First-principles data

* normal Si–Si bond in the vicinity of the Si₀.₇₅Ge₀.₂₅(001)/SiO₂ interface (Si₀.₇₅Ge₀.₂₅ at the in-plane lattice constant of Si), 1.5 Å into the Si0.75Ge0.25 from interface 1: TASK (remark: one site in one model; shallow levels aren't counted) stable charge across the gap of Si0.75Ge0.25 0.00 e
* Al on Si's site near the interface of pseudomorphic Si0.75Ge0.25 on Si(001), 2.0 Å into the Si from interface 1, at a site bonded to 4 Si: HSE06 hybrid DFT (remark: one site in one model; shallow levels aren't counted) stable charge across the gap of Si0.75Ge0.25 -1 e